Calculated properties

When a C atom (bonded to H and 2 O) of intact adsorbed HCOOH on chlorinated rutile TiO2(110), with 2.6 terminal Cl and 2.6 bridging Cl per nm² (coverage 0.87 per nm²) is calculated with r²SCAN ΔSCF on r²SCAN+rVV10 geometries (remark: not checked against measurements), the ΔBE_i(C 1s) vs. gas-phase HCOOH, C bonded to H and 2 O is 1.98 eV.

We ran harmonic transition-state theory on RPBE//rev-vdW-DF2 on the reaction SiFN(CH3)2* → SiN(CH3)2* + F* on Si-terminated HfSi(210) (axes b < c < a) and found that its log10 of the forward rate constant in s⁻¹ at 200 °C is 6.0, its log10 of the forward rate constant in s⁻¹ at 300 °C is 7.3, its log10 of the forward rate constant in s⁻¹ at 400 °C is 8.1 and its base-10 logarithm of the per-site reverse rate constant in s⁻¹ at 300 °C and unit coverages is 5.9.

When the reaction Zr* + 4 F* + 4 CH3OH(g) → Zr vacancy + Zr(OCH3)4(g) + 4 HF(g) at a top Zr atom (originally bonded to 6 F; already out on the surface, 6.4 Å from its lattice site) on fluorinated (1̄11)-oriented slab of monoclinic ZrO₂ with 18.0 × 10¹⁴ fluorine atoms per cm² (on a reconstructed surface, cell area 1.33 nm²) is calculated with HSE06-D3(BJ)//r²SCAN+rVV10 (remark: r2SCAN+rVV10 missed its lab check on which materials etch; the surface has many rebuilt forms, and lower ones may exist; the surface is metastable, as it has a lower form), the overall reaction energy per removed atom is 4.19 eV.

When the reaction chd* → cyclo[CH2CHCHCHCHCH]* + H* on Al/Ru-terminated RuAl(110) (chd: 1,3-cyclohexadiene) is calculated with harmonic transition-state theory on optB88-vdW//rev-vdW-DF2 (remark: the same calculation in rev-vdW-DF2 missed its lab check on barriers), the log10 of the forward rate constant in s⁻¹ at 200 °C is 10.4, the log10 of the forward rate constant in s⁻¹ at 300 °C is 10.8, the log10 of the forward rate constant in s⁻¹ at 400 °C is 11.0, the base-10 logarithm of the per-site reverse rate constant in s⁻¹ at 300 °C and unit coverages is 6.8 and the base-10 logarithm of the reactive sticking coefficient at 300 °C is 0.0.

When Sc on Hf's site in HfSiO4 in I41/amd (charge +1, spin 1, about C1 symmetry, nucleus: O with 1 Si at 1.67 Å, 1 Hf at 2.15 Å and 1 Sc at 2.77 Å, 2.87 Å from the atom with the most spin) is calculated with r²SCAN on HSE06 geometries (remark: a lower, rearranged state exists; in a test radical the isotropic part was over 25% off the all-electron value), the isotropic hyperfine parameter a for ¹⁷O is -38.2 MHz and the electron–nuclear dipolar coupling constant T for ¹⁷O (A∥ = A_iso + 2T) is -42.5 MHz.

When Ti replacing Sc at the coincidence heterointerface of Al₃Sc(111) and the N-terminated (0001) face of WC-prototype TaN (A = 0.87 nm² per solute, coincidence lattice of 1:4 surface meshes, azimuthal rotation 0°, TaN strained by -1.6% and -1.6%) is calculated with PBEsol (remark: the same calculation in r2SCAN missed its lab check; an idealized interface, with no sites tried inside the TaN; the conductor would break within itself first; the fracture surfaces are metastable), the Δ(2γ_int) per solute atom in the Rice-Wang model, solute on the Al₃Sc fracture surface (negative = embrittling) is -0.23 eV.

When a Hf atom (bonded to 3 N and 5 C, and to F of the surface) of intact adsorbed HfCp(NMe2)3 on (2×1)-reconstructed Si(100) surface with each dimer atom capped by one F (surface coverage 0.85 nm⁻²) is calculated with PBEsol ΔSCF on r²SCAN+rVV10 geometries (remark: its lab check passed, but had no case like this; partly dissociated, with a bond stretched by over 18%; its calibration, in a metal, may not carry over; at best metastable, as a reacted form is lower; less sure for a transition metal in a compound), the Hf 4f7/2 binding energy (referenced to the vacuum level of the adsorbate-free surface, calibrated to one measured line) is 21.60 eV.

We ran transition-state theory on ωB97M-V//r²SCAN+rVV10 on the ligand transfer F* + CH3COCl → Cl* + CH3COF, which hands Cl to a top Zr atom (originally bonded to 6 F) on ZrF₄ (β polymorph), (100) surface (1.54 nm² surface cell) (remark: r2SCAN+rVV10 missed its lab check on barriers; a higher saddle may lie on the way; a lower path may exist; the products lie above the transition state) and found that its lg(r/s⁻¹) per free surface site at 250 °C, starting from the gas at a pressure of 1 Torr is 2.9, its lg(r/s⁻¹) per free surface site at 350 °C, starting from the gas at a pressure of 1 Torr is 2.5, its log10 of the rate coefficient in s⁻¹ for crossing the activation barrier from the adsorbed state, 150 °C is 1.0, its log10 of the rate coefficient in s⁻¹ for crossing the activation barrier from the adsorbed state, 250 °C is 3.3 and its log10 of the rate coefficient in s⁻¹ for crossing the activation barrier from the adsorbed state, 350 °C is 4.9.

When the reaction OH* + MeOH → OMe* + H2O (surface group's replacement) on hydroxylated β-Ga2O3(010), with 5.8 terminal OH and 5.8 bridging OH per nm² (1.37 nm² cell) is calculated with RPBE//r²SCAN+rVV10 (remark: not checked against measurements), the reactant adsorption energy (negative if bound) is -0.06 eV, the reaction energy from separated reactants to separated products is 0.22 eV, the energy of reaction from isolated reactants to adsorbed products, before any product desorbs is -0.06 eV and the desorption energy E_des (gaseous product) is 0.28 eV.

We ran r2SCAN on an O atom (bonded to 4 Zn; 3.49 Å from the defect) at an O vacancy holding one H (charge -1; as H on metal; the missing O was bonded to 1 In and 2 Zn; nearest metals Zn at 1.6 Å, Zn at 1.8 Å, In at 1.8 Å, Zn at 2.8 Å and In at 2.9 Å) in amorphous In-Ga-Zn oxide (In:Ga:Zn = 1:1:4) (remark: such values missed their lab check; a learned potential made the glass; metals trap two of the electrons, and in HSE06 such forms are almost never as stable as charge +1) and found that its ¹⁷O NMR quadrupolar coupling parameter C_Q is 0.90 MHz and its asymmetry parameter of the nuclear quadrupole interaction is 0.87.

When the short-circuited TiN(111)/wz-Al₀.₆₇Sc₀.₃₃N(0001)/TiN(111) heterostructure with each electrode terminated by its Ti plane (8 cation planes thick, ordered alloy with zigzag chains of the rarer cation, rock-salt TiN strained to fit the film, single domain, with In in place of all the outermost cations at its top interface, polarized toward the top interface, planes counted from the interface that the polarization points away from) is calculated with r²SCAN+rVV10 (remark: not checked against measurements; the electrode is strained by up to 5.6%; an interface reacted), the cation–anion polar displacement along the film normal in cation plane 1 is 0.62 Å, the cation–anion polar displacement along the film normal in cation plane 2 is 0.51 Å, the cation–anion polar displacement along the film normal in cation plane 3 is 0.52 Å, the cation–anion polar displacement along the film normal in cation plane 4 is 0.52 Å, the cation–anion polar displacement along the film normal in cation plane 5 is 0.52 Å and the cation–anion polar displacement along the film normal in cation plane 6 is 0.51 Å.

When CNH₂* dissociating to CNH* + H* on Al/Cu-terminated η2-CuAl(001) (b < c < a) is calculated with RPBE//rev-vdW-DF2 (remark: not checked against measurements), the ΔE_rxn (species adsorbed separately) is 0.07 eV.

When the gas-phase proton-transfer reaction WOF₃I + HI → WOF₂I₂ + HF is calculated with transition-state theory with Eckart tunneling on ωB97M-V//ωB97X-D3(BJ) (remark: this method missed its lab check on rates), the log10 k_HPL at 100 °C (k in cm³/molecule/s) is -21.9, the log10 k_HPL at 200 °C (k in cm³/molecule/s) is -20.2, the log10 k_HPL at 300 °C (k in cm³/molecule/s) is -19.1 and the log10 k_HPL at 400 °C (k in cm³/molecule/s) is -18.3.

We ran PBEsol ΔSCF on r²SCAN+rVV10 geometries on a Hf atom (in C7H11HfN; bonded to N and 5 C, and to 3 O of the surface) of the adsorbed product of the step O-H* + O-Hf(C5H5)(NMe2)2* → (O)2Hf(C5H5)(NMe2)* + HNMe2 (earlier: HfCp(NMe2)3 binds at O-H and loses NMe2 as HNMe2) on a-HfO₂ functionalized with OH at 6.7 groups/nm² (surface coverage 0.84 nm⁻²) (remark: not checked against measurements; one small patch, and a learned potential made the glass; the product may have lower forms; less sure for a transition metal in a compound) and found that its shift in Hf 4f7/2 binding energy from that of Hf bound to 3 N and 5 C in tris(dimethylamido)cyclopentadienylhafnium vapour is 0.09 eV.

When a single molybdenum adatom on Al(111) whose surface layer is a quarter Pd is calculated with RPBE (remark: not checked against measurements; the adatom is partly embedded, or the surface buckles under it; functionals disagree on its spin; the added element's arrangement is assumed), the surface migration energy by the hopping mechanism, easiest direction is 0.900 eV and the activation energy for adatom exchange with a surface atom is 0.061 eV.

When an O atom (bonded to 3 Ga and 1 Zn; to 3 Ga without the defect; 3.24 Å from the defect) at interstitial H (charge -1; as a hydroxyl; nearest metals Zn at 2.5 Å, Ga at 2.5 Å, Ga at 2.6 Å, Ga at 2.6 Å and Ga at 2.8 Å) in amorphous Ga-Zn mixed oxide with a molar Ga-to-Zn ratio of 5:1 is calculated with r2SCAN (remark: not checked against measurements; a learned potential made the glass; metals trap two of the electrons; without the cell's charged background, about 0.2 eV higher per unit of positive charge; with the core hole its sign may differ), the ΔE_B(O 1s, initial state) with respect to the pristine-film O average is 0.30 eV and the defect-induced initial-state shift in the O 1s binding energy of the same atom is 0.43 eV.